Simulation summary

* C8H14N2O9Sr (C2/c): r2SCAN+rVV10 ΔEf -0.9 eV/atom
* antifluorite Rb2S (Fm-3m): r2SCAN+rVV10 ΔEf -1.2 eV/atom [measured: formation enthalpy = -83.2 kcal/mol (298 K)]
* trigonal W2MoTe4Se2 (No. 156): r2SCAN+rVV10 ΔEf -0.3 eV/atom
* trigonal Tl3Fe2PaO6 (No. 164): r2SCAN+U ΔEf -1.8 eV/atom
* orthorhombic Sr3In2Sn2 (No. 71): DFT-r2SCAN ΔEf -0.7 eV/atom
* tetragonal Ca2NiPt3Si4 (No. 115): DFT-r2SCAN ΔEf -0.9 eV/atom
* Ra2CuMn(P2O7)2 (P1): r2SCAN+U ΔEf -2.6 eV/atom
* Fr4CmO4 (C2/m): r2SCAN+rVV10 ΔEf -1.8 eV/atom
* tetragonal La2OsRhAs2O2 (No. 115): DFT-r2SCAN ΔEf -2.1 eV/atom
* Rb2KScF6 (I4/m): DFT-r2SCAN ΔEf -3.6 eV/atom
* Cs3Ba2PuO6 (C2/m): r2SCAN+U ΔEf -2.5 eV/atom
* MgRh3B (Amm2): DFT-r2SCAN ΔEf -0.4 eV/atom
* rhombohedral ordered Ba0.5Sr0.5Sn3 (No. 166): DFT-r2SCAN ΔEf -0.4 eV/atom
* monoclinic PbMgCrCl6 (No. 9): r2SCAN+U+rVV10 ΔEf -1.6 eV/atom
* NiCu2Zn3 (P4/mmm): DFT-r2SCAN ΔEf -0.1 eV/atom
* Sr6Sn2Si (P-62m): DFT-r2SCAN ΔEf -0.6 eV/atom